Computed values

compound & space group & case & method & remark & result \\
\hline
MgYAu₂ & Fm-3m & - & HSE06 & - & mean density of states in a window of roughly ±0.2 eV centred on EF 0.461 states/eV per atom; average vF 8.852 10⁵ m/s \\
MoNi5 & Cmmm & - & r2SCAN & - & mean density of states in a window of roughly ±0.2 eV centred on EF 0.876 states/eV per atom \\
ZrWSe₄ & P2/m & in the unit cell of ZrTiSe₄ & r2SCAN+rVV10 & - & mean density of states in a window of roughly ±0.2 eV centred on EF 0.654 states/eV per atom \\
TaZnAl & P4/nmm & - & PBEsol & - & mean density of states in a window of roughly ±0.2 eV centred on EF 0.481 states/eV per atom; intraband plasma frequency ωp (isotropic average) 5.077 eV; basal-plane Drude plasma energy ħω_p 5.633 eV; intraband plasma frequency ωp (E ∥ c) 3.723 eV; ⟨ρλ⟩ (orientational average) 12.03 10⁻¹⁶ Ω m²; ρλ perpendicular to the c-axis 9.788 10⁻¹⁶ Ω m² \\
TaNi₂Ga & Fm-3m & - & WC & - & mean density of states in a window of roughly ±0.2 eV centred on EF 0.552 states/eV per atom; average vF 3.645 10⁵ m/s \\
Ru₂Co₃Ag & P4/mmm & - & MS2 & doubtful & mean density of states in a window of roughly ±0.2 eV centred on EF 0.981 states/eV per atom \\
Zr2ZnSi & P4/mmm & - & optPBE-vdW & - & mean density of states in a window of roughly ±0.2 eV centred on EF 0.820 states/eV per atom; average vF 3.884 10⁵ m/s \\
VTe₂ & P-3m1 & - & BEEF-vdW & - & mean density of states in a window of roughly ±0.2 eV centred on EF 0.826 states/eV per atom; average vF 1.690 10⁵ m/s; spin polarization near the Fermi level 74.71 %; maximum spin magnetic moment on a single atom 1.362 μ_B \\